DFT results

When Mo<sub>2</sub>RuNi in #123 is calculated with rMS-RPBEl, the volume is 13.7 Å³/atom.
We ran rev-vdW-DF2 on Zr<sub>3</sub>RuPt<sub>2</sub> in #123 and found that its density of states within about 0.4 eV of the Fermi level is 0.791 states/eV per atom.
We ran HSEsol on LiTiPtAl in #216 (at the lattice parameters of LiTiPtIn) and found that its theoretical smallest direct gap is 1.923 eV.
We ran MACE-MPA-0 (machine-learned potential) on RbCa<sub>2</sub>TaO<sub>5</sub> in #71 and found that its energy of formation is -2.93 eV/atom.